Calculated properties

Sr2Ni2ScO4Cl2F (space group Cmcm)
functional: r2SCAN+rVV10
average volume per atom: 15 A^3/atom

Mg3Ga6As8 (space group Pmm2)
functional: r2SCAN
average volume per atom: 23 A^3/atom

KNaLa2Ag(BO3)3 (space group Ima2)
functional: r2SCANh
average volume per atom: 13 A^3/atom

Ti2RuAl (space group Pmma)
functional: PBEsol
average volume per atom: 15 A^3/atom

CaHf3N5 (space group Cmcm)
functional: r2SCAN
average volume per atom: 13 A^3/atom

YSc5N6 (space group C2/m)
functional: r2SCAN
average volume per atom: 12 A^3/atom

LiHf6Zr10O29N (space group P1)
functional: r2SCAN
average volume per atom: 12 A^3/atom

ordered Ba0.5Sr0.5Cu2O2 (space group I-4m2)
functional: HSEsol
average volume per atom: 15 A^3/atom